First-principles data

compound; space group; case; method; remark; formation enthalpy [eV]
YScTe; P4/nmm; neutral Sc-on-Y antisite, 24-atom cell, from the pure elements; HSE06; doubtful: it includes the strain energy of another functional's geometry; 0.6
In5AlAs6; R3; point defect V_As^{0} (site 4 of 4), supercell size: 48 atoms, reference: pure elements; AM05; doubtful: it includes the strain energy of another functional's geometry; 2.4
ordered PtS1.5Se0.5; Pm; point defect V_Pt^{0} (next to 5 S and 1 Se), supercell size: 24 atoms, reference: pure elements; HSE06+D3(BJ); doubtful: it includes the strain energy of another functional's geometry; 4.7
W2MoVTe8; P3m1; point defect v_Te^{0} (site 2 of 8), supercell size: 36 atoms, reference: pure elements; rVV10; -; 0.8
AuRhO2; P63/mmc; point defect O_i^{0}, supercell size: 32 atoms, reference: pure elements; r2SCAN+D3(BJ); -; 1.3
MgAgSn; I4/mmm; neutral B interstitial, 30-atom cell, from the pure elements; HSE06; doubtful: it includes the strain energy of another functional's geometry; 2.6
HfNiGe; F-43m; point defect V_Ge^{0}, supercell size: 24 atoms, reference: pure elements; PET-OMat-S (machine-learned potential); -; 4.2
Sr3VN3; Cmcm; point defect v_Sr^{0} (site 1 of 2), supercell size: 28 atoms, reference: pure elements; MACE-MPA-0 (machine-learned potential); -; 0.8
Cs2Pt3S4; Fmmm; point defect Pt_S^{0}, supercell size: 36 atoms, reference: pure elements; PBEsol; -; 3.1
ordered In0.8Ga0.2P0.2Sb0.8; Cm; point defect In_Sb^{0} (site 1 of 4), supercell size: 30 atoms, reference: pure elements; r2SCAN; -; 1.6
GeS2-II; -; point defect Xe_i^{0}, 30-atom supercell, Ge-rich conditions; vdW-DF-cx; doubtful: it includes the strain energy of another functional's geometry; 3.1
Mg2IrAl3; R-3m; point defect H_i^{0}, supercell size: 24 atoms, reference: pure elements; PBEsol; -; 0.3
Rb2LiRhH6; P-3m1; point defect V_Li^{0}, supercell size: 60 atoms, reference: pure elements; LDA; doubtful: it includes the strain energy of another functional's geometry; 3.7
MgLaSn6; P4/mmm; point defect V_La^{0}, supercell size: 32 atoms, reference: pure elements; vdW-DF2; doubtful: it includes the strain energy of another functional's geometry; 1.4
NaTi2O4; Fd-3m; point defect N_i^{0}, supercell size: 28 atoms, reference: pure elements; r2SCAN; -; 2.7
TaNb2VN4; P3m1; point defect v_Nb^{0} (site 2 of 2), supercell size: 32 atoms, reference: pure elements; SOGGA; doubtful: it includes the strain energy of another functional's geometry; 4.4
In2Ga4PAs5; P3m1; point defect As_Ga^{0} (site 3 of 4), supercell size: 36 atoms, reference: pure elements; PBEsol; -; 1.8
AuCu3-type YTl3; Pm-3m; point defect V_Y^{0}, 32-atom supercell, Tl-rich conditions; PBEsol; -; 1.0
Sc4SnC2Se; P-6m2; point defect V_C^{0}, supercell size: 32 atoms, reference: pure elements; PET-MAD-S 1.6 (machine-learned potential); -; 2.1
ScNi4Cu; F-43m; point defect Cu_Sc^{0}, supercell size: 24 atoms, reference: pure elements; r2SCAN; -; 3.2
Pd7Au6Sn3; P4/mmm; point defect Au_Sn^{0} (next to 4 Au and 8 Pd), supercell size: 32 atoms, reference: pure elements; r2SCAN; -; 0.6
Sr6RhPt; P-31c; neutral Pt interstitial, 32-atom cell, from the pure elements; HSE06; doubtful: it includes the strain energy of another functional's geometry; -1.4
Ga4Al4N7P; Cm; point defect V_Ga^{0} (site 2 of 4), supercell size: 32 atoms, reference: pure elements; PET-OMat-S (machine-learned potential); -; 5.4
YRhZn; P31m; point defect Y_Zn^{0}, supercell size: 27 atoms, reference: pure elements; r2SCAN+SOC; doubtful: it includes the strain energy of another functional's geometry; 0.5